When trigonal La4Pd2I3 (space group P-3m1) is calculated with r2SCAN+rVV10, the density is 6.21 g/cm³, the energy above competing phases is 29 meV/atom, the cohesive energy is 4.53 eV/atom and the states at Fermi level is 0.83 per eV per atom.
We ran r2SCAN+rVV10 on monoclinic ordered Sb2Te0.5Se2.5 (space group C2/m) and found that its density is 5.98 g/cm³, its energy above competing phases is 39 meV/atom and its cohesive energy is 2.95 eV/atom.
When CsB2C4N (space group Amm2) is calculated with r2SCAN+rVV10, the density is 3.09 g/cm³, the energy above competing phases is 44 meV/atom, the cohesive energy is 6.58 eV/atom and the states at Fermi level is 0.02 per eV per atom.
We ran r2SCAN+rVV10 on monoclinic DyY3S6 (space group P21/m) and found that its density is 4.83 g/cm³ and its energy above competing phases is 0 meV/atom.
We ran r2SCAN+rVV10 on KPbCl3 (space group Pnma) and found that its density is 3.82 g/cm³ and its cohesive energy is 3.37 eV/atom.
When monoclinic BaZn(PO4)F (space group P21/c) is calculated with r2SCAN meta-GGA, the density is 4.40 g/cm³, the energy above competing phases is 26 meV/atom and the cohesive energy is 5.19 eV/atom.
We ran r2SCAN meta-GGA on hexagonal Cu3Sc2GaO6 (space group P63/mcm) and found that its density is 5.10 g/cm³ and its cohesive energy is 5.51 eV/atom.
We ran r2SCAN meta-GGA on monoclinic Na4Pt4Cu3Ag (space group C2/m) and found that its density is 9.58 g/cm³, its energy above competing phases is 25 meV/atom, its cohesive energy is 3.70 eV/atom and its states at Fermi level is 0.29 per eV per atom.